Within PBEsol, AlB2-type ScB2 (10-11) (P6/mmm) (12.8-Å-thick slab) is found to have a surface energy of 2.59 J/m². Hf10MoWCu4 (Cmmm) was studied in PBEsol, where its density equals 13.46 g/cm³, its lattice constant a equals 6.257 Å, its lattice constant b equals 13.41 Å, its lattice constant c equals 6.818 Å and its mean distance from Mo to its 14 nearest neighbours equals 3.073 Å. Within PBEsol, MgIn2Po4 (I-42m) is found to have a shear modulus (Hill average) of 11.45 GPa, a Young's modulus (Hill average) of 30.12 GPa, an elastic constant C11 of 39.28 GPa, an elastic constant C12 of 26.45 GPa, an elastic constant C13 of 21.41 GPa and an elastic constant C33 of 31.88 GPa. Within HSE06, a (110)-cut slab of LaAu2 (~8 Å thick, outermost Au replaced by Cu) is found to have a density of states within about 0.2 eV of the Fermi level of 0.652 states/eV per atom. Within HSE06, MnFeB2 (010) (Amm2) (7.2-Å-thick slab) is found to have a magnetic moment of 1.36 μB per atom. LiN3 (11-20) (R-3m) (4.9-Å-thick slab) was studied in HSE06, where its ionization energy equals 6.64 eV. Within HSE06, Pb substituting for Si in La2PdSi3 (P6/mmm) (1 in 12) is found to have a substitution energy of 1.38 eV. Within r2SCAN, SrAl2 (11-20) (P6/mmm) (11.6-Å-thick slab) is found to have a work function of 3.79 eV. Within r2SCAN, the (110) surface of TiSnS4 (Imma) (5.0 Å film) is found to have an electron affinity of 5.08 eV. Within PBEsol, Ti2WB2 (P4/mbm) is found to have a density of states within about 0.2 eV of the Fermi level of 0.462 states/eV per atom, a shear modulus (Hill average) of 178.2 GPa, a Young's modulus (Hill average) of 430.4 GPa, an elastic constant C11 of 506.4 GPa, an elastic constant C12 of 128.3 GPa and an elastic constant C13 of 130.6 GPa. Within r2SCAN, K2NaLi3Ni2O4 (C222) (remark: doubtful: the cell and its end members may not have kept one structure) is found to have an energy of mixing from KNa2NiO2 and KLi2NiO2 in the I4/mmm structure of 12.28 meV/atom. Palladium at the rhodium position in Hf2RhNiCu2Al2 (P-4m2) (on 1 of 4 sublattice sites) was studied in PBEsol, where its density of states within about 0.4 eV of the Fermi level equals 0.490 states/eV per atom. Lead at the indium position (site 3 of 5) in Ca3In12Sn (P4/mmm) (on 1 of 24 sublattice sites) was studied in BEEF-vdW (remark: doubtful: it includes the strain energy of another functional's geometry), where its substitution energy equals 0.04 eV. Carbon at the nitrogen position (next to 6 Sc) in ZrSc3N4 (Pm-3m) (on 1 of 16 sublattice sites) was studied in r2SCAN, where its substitution energy equals 2.95 eV. Ca2ScPd3 (110) (P4/mmm) (9.5-Å-thick slab) was studied in PBEsol, where its surface energy equals 0.89 J/m². Within r2SCAN, Ge substituting for C in Ti3AlC (Pm-3m) (1 in 8) is found to have a density of states within about 0.4 eV of the Fermi level of 0.711 states/eV per atom. Within HSE06, Cd2HgSeTe2 (Cm) is found to have a formation energy of -0.53 eV per atom. A neutral Ti vacancy (next to 12 Fe, 1 Pt and 3 Ti) in Ti3Fe8Pt (P3m1) (36-atom cell) was studied in r2SCAN (remark: doubtful), where its density of states within about 0.4 eV of the Fermi level equals 0.722 states/eV per atom, its spin polarisation near the Fermi level equals -37.31 %, its net spin moment of the cell equals 49.33 μB and its largest spin moment on one atom equals 2.661 μB. Within r2SCAN, a neutral palladium-on-indium antisite in Mg3Rh2PdIn3 (P-62m) (supercell of 27 atoms) is found to have a density of states within about 0.4 eV of the Fermi level of 0.441 states/eV per atom. Within HSE12, Zr3Ta4C7 (C2/m) is found to have a density of states within about 0.4 eV of the Fermi level of 0.196 states/eV per atom. Within LDA, the (11-20) surface of SrGe2 (R-3m) (6.2 Å film) is found to have a work function of 3.37 eV. VMo6 (10-11) (R-3m) (11.2-Å-thick slab) was studied in PBEsol, where its calculated band gap equals 0.00 eV. Within r2SCAN, the neutral tin self-interstitial in Hf3Zr3MnSn2 (P31m) (supercell of 27 atoms) is found to have a density of states within about 0.4 eV of the Fermi level of 0.688 states/eV per atom. A neutral S-on-Pb antisite (site 1 of 6) in Pb6SnS3Se4 (P1) (28-atom cell, from the pure elements) was studied in MS-PBEl (remark: doubtful: it includes the strain energy of another functional's geometry), where its formation energy equals 2.19 eV.